Computed values

perovskite CdVO3 [Pnma]
functional: r2SCAN+U
atomic volume: 10.7 Å3/atom

orthorhombic La2Ge2VN5 [Cmc2_1]
functional: r²SCAN
atomic volume: 17.0 Å3/atom